DFT results

methyl-terminated amorphous SiO<sub>2</sub> with residual OH (2.8 Si-CH<sub>3</sub> and 1.4 OH per nm²), a model of SiOCH, reaction O-H* + SiH3Me → O-SiH2Me* + H2 (SiH3Me = methylsilane), cell footprint 1.45 nm², gas pressure set to 10 Pa | transition-state theory on ωB97M-V//r2SCAN+rVV10 (remark: not checked against measurements; one patch of a glass that a learned potential made; the slab may have a lower form) | log10 of the rate constant of desorption of the gaseous product in s⁻¹ (250 °C) 12.6